formula  symmetry  system  theory  acceptor level (0/-) above E_v [eV]  acceptor level (0/-) below E_c [eV]
La4Zr3O12  P1, #1  Zr-site Al, position 1a, x/a = 0.72, y/b = 0.41, z/c = 0.88  r2SCAN with HSE06 band edges  1.36  4.11